Simulation summary

compound	system	functional	remark	result
the reaction Ir(CO)* → Ir* + CO* on Ir(111)	-	rev-vdW-DF2	this method puts whole depositions too far uphill	reaction energy with each species adsorbed separately 0.11 eV
amorphous Si3N4 with 4.3 NH2 and 4.3 NH per nm²	reaction N-H* + WOCl4 → N-WOCl3* + HCl, 1.16 nm² cell	r²SCAN+rVV10	not checked against measurements; its edge-sharing tetrahedra may be unusually reactive; one patch of a glass that a learned potential made; the slab has a lower form	energy of the adsorbed products relative to the separated reactants -0.68 eV; overall reaction energy, separated reactants to separated products -0.37 eV; net reaction energy with reactants and products at infinite separation and the surface annealed -0.52 eV; by-product desorption energy 0.31 eV
the reaction TiCl4* + Al* → TiCl3* + AlCl* on Al-terminated γ-TiAl(110)	-	optB88-vdW//rev-vdW-DF2	this method puts whole depositions too far uphill	reaction energy with each species adsorbed separately -0.36 eV
dissociation of adsorbed cyclo[C(C(CH)(CH₂))CH(O)CHC(C)CHCH] into cyclo[C(C(C)(CH₂))CH(O)CHC(C)CHCH]* and H* on Ru(0001)	-	r²SCAN+rVV10//rev-vdW-DF2	not checked against measurements	reaction energy with each species adsorbed separately -0.35 eV